DFT results

amorphous Si₃N₄ surface terminated with 4.3 NH₂ and 4.3 NH per nm², etch step (*N)SiF3 + HF(g) + HF(g) → *NH + HF(g) + SiF4(g) (HF breaking the last Si-N back bond, with a second HF as the proton's relay; once the site has reacted with 2 HF; the site also has a dative bond to *NH2), Si site, nearest neighbors before the step: F 1.61 Å, F 1.61 Å, F 1.63 Å, N 1.73 Å, N 2.15 Å, bond broken: 1.73 Å, cell area: 1.16 nm²
functional: HSE06-D3(BJ)//r2SCAN+rVV10 with a ωB97M-V cluster correction
remark: not checked against measurements; its edge-sharing tetrahedra may be unusually reactive; one patch of a glass that a learned potential made; one site of one small amorphous model; the by-product is still bonded; the surface is metastable, as it has a lower form
reaction energy (from the separated reactants to the adsorbed products, before desorption): -1.42 eV
desorption energy of both gaseous products: 1.03 eV

free-standing (1̄11) slab of monoclinic (P21/c) HfO₂ with 6 cation layers, with 2 H2O taken up on each face, doped with 2 N for O and 1 O vacancy per 44 Å² cell, dopants in the middle layers
functional: r2SCAN+rVV10
remark: not checked against measurements; sensitive to the arrangement of H; the k-mesh can miss a band edge
ionisation energy (face with the higher vacuum level): 6.52 eV
ionisation energy (face with the lower vacuum level): 6.21 eV
electron affinity (face with the higher vacuum level): 3.00 eV
electron affinity (face with the lower vacuum level): 2.69 eV
computed band gap (counting any surface states): 3.52 eV